Computed values

| crystal | symmetry | system | functional | work function [eV] |
|---|---|---|---|---|
| SrAg5 | P6/mmm | (0001) surface, ending in 3 Ag over SrAg2 | r2SCAN meta-GGA | 4.1 |
| GdAl2(111) slab | Fd-3m | half a plane of Gd termination above 3 Al | r2SCAN meta-GGA | 2.8 |
| Ta2B(100) slab | I4/mcm | Ta termination above B | r2SCAN meta-GGA | 3.4 |
| cubic Laves phase NpRu2(100) slab | - | half a plane of Np termination above 2 Ru | r2SCAN meta-GGA | 3.6 |
| GdPdZn(0001) slab | P-62m | Gd3Pd termination above Pd2Zn3 | r2SCAN meta-GGA | 3.2 |
| TiRh4Ga3(100) slab | P4/mmm | Rh2Ga2 termination above TiRh2Ga | r2SCAN meta-GGA | 4.9 |
| B2 MgAu | Pm-3m | (110) surface, ending in MgAu over MgAu | r2SCAN meta-GGA | 4.1 |
| ordered Na5.5Li2.5Ba7N3(111) slab | F-43m | 3 Na termination above 3 Li | r2SCAN meta-GGA | 2.5 |